Calculated properties

Fe2GeSe5 (C2); BEEF-vdW; highest magnetic moment on any atom 3.12 Bohr magnetons; saturation magnetic polarisation Js 0.00 T; energy by which FM order is favored over the best competing order -415 meV per magnetic atom